Cd2Mg6S5Te3 in P3m1, -0.5% biaxial strain in the (0001) plane
functional: TASK
m_h* (harmonic average over directions): 0.416 mₑ

Mo3Ni2AgAl15 in Cm
functional: SevenNet-0 (machine-learned potential)
atomic volume: 15.4 Å^3/atom